crystal  space group  method  remark  excess enthalpy over a mechanical mixture of Pmm2 Al5Sb3Se3 and Pmm2 Ga5Sb3Se3 [meV/atom]
Al2Ga3Sb3Se3  Pmm2  MS0  doubtful: it includes the strain energy of another functional's geometry  21.64
Al4GaSb3Se3  Pmm2  MS2  doubtful: it includes the strain energy of another functional's geometry  -24.07